Calculated properties

With mBEEF, we obtain for a neutral rhodium-site vacancy in Hf2TiRh2NiAl3 (space group Amm2) (27-atom cell, from the pure elements) (remark: doubtful: it includes the strain energy of another functional's geometry) a ΔE_f of 3.49 eV.

With HSE06, we obtain for a neutral Mg-on-Zr antisite in MgZrPdAg (space group F-43m) (32-atom cell, from the pure elements) (remark: doubtful: it includes the strain energy of another functional's geometry) a ΔE_f of -0.18 eV.

With PET-OMat-S (machine-learned potential), we obtain for a neutral copper-site vacancy in ScCu4P2 (space group P42/mnm) (28-atom cell, from the pure elements) a ΔE_f of 0.27 eV.

Calculations on a neutral hafnium-site vacancy (site 4 of 4) in Hf4TiS4Se6 (space group P3m1) (45-atom cell, from the pure elements) with r2SCAN+D3(BJ) yield a ΔE_f of 8.28 eV.

With r2SCAN, we obtain for neutral fluorine in an interstitial position in Sr3NiPtO6 (space group R-3c) (44-atom cell, from the pure elements) a ΔE_f of -1.49 eV.

With PET-OMAD-S (machine-learned potential), we obtain for a neutral silver-site vacancy (next to 2 Ag, 5 Ca and 2 Sr) in SrCa3Ag4 (space group Pmm2) (32-atom cell, from the pure elements) a ΔE_f of 0.74 eV.

Calculations on a neutral tin-site vacancy in Sr6SiSn2 (space group P31m) (27-atom cell, from the pure elements) with r2SCAN yield a ΔE_f of 2.89 eV.

Calculations on a neutral titanium-site vacancy (site 1 of 3) in HfTi3O8 (space group Cm) (36-atom cell, from the pure elements) with PBEsol yield a ΔE_f of 15.94 eV.

Calculations on a neutral N vacancy (site 3 of 7) in Sc4GaAl2N7 (space group Cm) (28-atom cell, from the pure elements) with PBEsol yield a ΔE_f of 2.86 eV.

With r2SCAN+rVV10, we obtain for a neutral As vacancy (site 4 of 4) in As8Te3 (space group C2/m) (33-atom cell, Te-rich) (remark: doubtful: it includes the strain energy of another functional's geometry) a ΔE_f of 1.63 eV.

Calculations on neutral oxygen in an interstitial position in Ta4Rh3 (space group P6/mmm) (28-atom cell, Ta-rich) with PBEsol yield a ΔE_f of -2.66 eV.

With PBEsol, we obtain for a neutral As vacancy in Al4PAsSb2 (space group I-4) (40-atom cell, from the pure elements) a ΔE_f of 3.45 eV.

Calculations on a neutral scandium-site vacancy (site 1 of 2) in Sc3ZrGa12 (space group P4/mmm) (32-atom cell, from the pure elements) with SOGGA (remark: doubtful: it includes the strain energy of another functional's geometry) yield a ΔE_f of 2.80 eV.

With HSE06, we obtain for a neutral V vacancy (next to 4 Ta and 4 V) in TaV2Ru (space group F-43m) (32-atom cell, from the pure elements) (remark: doubtful: it includes the strain energy of another functional's geometry) a ΔE_f of 1.91 eV.

With r2SCAN, we obtain for a neutral niobium-site vacancy (site 5 of 7) in Nb13Rh3 (space group Amm2) (32-atom cell, Nb-rich) a ΔE_f of 3.21 eV.

Calculations on a neutral Cu vacancy (next to 3 Ag, 5 Co and 4 Cu) in Co3Ag2Cu3 (space group Cm) (24-atom cell, from the pure elements) with r2SCAN yield a ΔE_f of 0.87 eV.